* hexagonal ScCuGe [P-62m, no. 189]: DFT-r2SCAN highest phonon frequency 295 cm-1, mean phonon frequency 178 cm-1, Debye temperature of the mean phonon frequency 342 K, widest phonon gap 0 cm-1, zero point energy 33.1 meV/atom, isochoric specific heat at 298 K 0.386 J/(g K)